Calculated properties

La2MnCuAs2O2 (space group P-4m2) | DFT-r2SCAN | 3d-projected electron count per Cu site in the occupied bands: 9.7 | mean energy of the filled copper 3d states measured from the Fermi level: -2.94 eV | 4s-projected electron count per As site in the occupied bands: 1.7 | mean energy of the filled arsenic 4s states measured from the Fermi level: -11.09 eV | 4p-projected electron count per As site in the occupied bands: 4.1 | mean energy of the filled arsenic 4p states measured from the Fermi level: -2.91 eV
Sr₂MgF₆ (space group P2₁/c) | DFT-r2SCAN | 2p-projected electron count per F site in the occupied bands: 5.8 | occupied F 2p band center relative to the valence band maximum: -1.03 eV
La₆P₂Te₃S (space group C2/m) | r²SCAN+rVV10 | shortest La–P bond length: 2.95 angstrom | shortest La–S bond length: 2.97 angstrom | shortest La–Te bond length: 3.26 angstrom
Ru3RhGa4 (space group Pmmm) | DFT-r2SCAN | imaginary dielectric function ε2 (interband only) at 0.5 eV: 74 | imaginary dielectric function ε2 (interband only) at 0.75 eV: 22 | imaginary dielectric function ε2 (interband only) at 1 eV: 11 | imaginary dielectric function ε2 (interband only) at 1.25 eV: 7.3 | imaginary dielectric function ε2 (interband only) at 1.5 eV: 5.5 | imaginary dielectric function ε2 (interband only) at 2 eV: 8.5